{"compound": "CoAgSbTe3 (1 0 1)", "space_group": "No. 4", "system": "NM calculation", "method": "r2SCAN+rVV10", "surface energy γ [J m-2]": 0.58}
{"compound": "nickel nitrate (Ni(NO3)2)", "space_group": "No. 2", "method": "r2SCAN+U+rVV10", "ΔE_f [eV atom⁻¹]": -0.55, "expt.": "Ni(NO3)2 (phase not stated): formation enthalpy = -415 kJ/mol (298.15 K)"}
{"compound": "ThSiS4", "space_group": "I-42d", "method": "PBEsol", "shear modulus of elasticity [GPa]": 25, "Young's modulus (Y) [GPa]": 66}
{"compound": "Sc2O2Te", "space_group": "No. 139", "method": "r2SCAN+rVV10", "mean atomic volume [Å^3/atom]": 16.1}